Computed values

Within DFT (r2SCAN), Ca₅Ag₃ (I4/mcm) is found to have a net spin moment of 0.0 μB per atom. Within DFT (r2SCAN), Hf₂AlN MAX phase is found to have a net spin moment of 0.0 μB per atom.